With r²SCAN+rVV10 and r²SCAN, we obtain for magnesium indium telluride in I-4, tetragonal an electron Frohlich coupling of 0.383, an electron polaron binding of 8.4 meV, an electron polaron mass of 0.19 m_e, a hole Frohlich coupling of 0.718, a hole polaron binding of 16 meV and a hole polaron mass of 0.69 m_e.

Calculations on monoclinic cobalt diarsenide with r²SCAN+SOC (remark: The undoped crystal's own electrons and holes change the coefficient by 10 μV/K or more up to 10¹⁸ per cm³ at 300 K, up to 10²⁰ at 600 K and up to 10²⁰ at 900 K, and the second set's often at heavier doping and lower temperature too. Those values, of which some even have their sign reversed, hang on the gap, and on giving electrons and holes the same relaxation time. r2SCAN usually makes a gap too narrow. HSE06 gives these bands a gap of 0.28 eV) yield a undoped Seebeck coefficient (300 K) of 81 μV/K, a undoped Seebeck coefficient (600 K) of -1 μV/K and a undoped Seebeck coefficient (900 K) of -34 μV/K.